PBE0-D3(BJ)//ωB97X-D3(BJ) gives the gas-phase dissociative ionization e⁻ + AlH2(OSiMe3) → AlH2⁺ + OSiMe3 + 2 e⁻ (remark: not checked against measurements) a 0 K thermochemical limit for the reaction of 12.73 eV.

r2SCAN-D4//ωB97X-D3(BJ) predicts that the dipolar dissociation (DD) channel e⁻ + RuO2(OH) → O⁻ + [RuO(OH)]⁺ + e⁻ (gas phase) (remark: not checked against measurements) has a 0 K thermochemical limit for the reaction of 12.35 eV.

B2GP-PLYP-D3(BJ)//ωB97X-D3(BJ) predicts that the electron-induced loss of a singly charged hydrogen cation from gas-phase N2H2 leaving neutral N2H and 2 free electrons (parent molecule: diazene) (remark: this method's mean absolute error is over its lab check's limit) has a 0 K thermochemical limit for the reaction of 16.10 eV.

B2GP-PLYP-D3(BJ)//ωB97X-D3(BJ) gives the gas-phase dissociative electron attachment e⁻ + WO2(NEtMe)2 → WO2(NEtMe) + NEtMe⁻ (remark: not checked against measurements) a 0 K thermochemical limit for the reaction of 3.46 eV.

CCSD(T)//ωB97X-D3(BJ) gives dissociative electron attachment to gas-phase InF3(CO) giving InF2(CO)⁻ (a weakly bound complex of fragments) + F (remark: not checked against measurements) a 0 K thermochemical limit for the reaction of 1.53 eV.

PBE0-D3(BJ)//ωB97X-D3(BJ) gives the gas-phase dissociative ionization e⁻ + BCl3(NHMe2) → BCl3⁺ + HNMe2 + 2 e⁻ (remark: not checked against measurements) a 0 K thermochemical limit for the reaction of 12.60 eV.

ωB97M-V//ωB97X-D3(BJ) predicts that the gas-phase dissociative electron attachment e⁻ + SiMe3(SMe) → SiMe3 + SMe⁻ (remark: not checked against measurements) has a 0 K thermochemical limit for the reaction of 2.12 eV.

r2SCAN-D4//ωB97X-D3(BJ) gives the MoH2 + H⁻ channel of DEA to gaseous MoH3 (remark: not checked against measurements) a 0 K thermochemical limit for the reaction of 1.76 eV.

PBE0-D3(BJ)//ωB97X-D3(BJ) gives the gas-phase electron–SbO2Cl collision process yielding the SbOCl⁺ fragment ion, a neutral O atom and 2 free electrons (remark: not checked against measurements) a 0 K thermochemical limit for the reaction of 11.92 eV.

r2SCAN-D4//ωB97X-D3(BJ) gives the gas-phase dissociative electron attachment e⁻ + CFClBr2 → CFClBr + Br⁻ (remark: not checked against measurements) a 0 K thermochemical limit for the reaction of -0.94 eV.

ωB97M-V//ωB97X-D3(BJ) predicts that the CH + Cl⁻ channel of DEA to gaseous CHCl (remark: not checked against measurements; a ground state's spin is unsure) has a 0 K thermochemical limit for the reaction of 0.51 eV.

ωB97M-V//ωB97X-D3(BJ) gives the SCl + O⁻ channel of DEA to gaseous SOCl (remark: not checked against measurements) a 0 K thermochemical limit for the reaction of 3.30 eV.